thortveitite-type Mn2V2O7 by r2SCAN+U → shear modulus 34 GPa, Young's modulus 92 GPa
Pd2Ge in I4/mmm, (112) surface by DFT-r2SCAN → surface energy 1.10 J/m2
Y8TcSi7O28 in No. 8 by revTPSS (remark: the magnetic order is undecided) → magnetic moment 0.02 μB/atom
Sc5Ga2Sb in No. 63 by r2SCAN+rVV10 → volume 21.4 Å³/atom